## clean α-Al2O3(0001), surface Al atom (bonded to 5 O; 0.7 Å below the adsorbate-free surface's top heavy atom) beside reacted AlMe3 (split into CH3Al (on O) and 2 × CH3 (on Al)), adsorbed at an areal density of 0.73/nm²
r²SCAN ΔSCF on r²SCAN+rVV10 geometries results
remark: its lab check passed, but had no case like this; its calibration, in a metal, may not carry over; other products may be lower
Al 2p3/2 core-level binding energy (CLBE, from the surface's pre-adsorption vacuum level, aligned to one measured peak): 78.69 eV